Computed values

| Compound | Space group | Method | Density [g cm⁻³] | Average nearest-neighbour interatomic distance [Å] | Cell length a [Å] | Unit-cell parameter b [Å] | Unit cell dimension c [Å] | avg. distance from S to its 4 NNs [Å] |
|---|---|---|---|---|---|---|---|---|
| Ba2Cd2SeS3O16 | P1 | r²SCAN | 4.660 | 1.702 | 5.045 | 8.061 | 8.745 | 1.479 |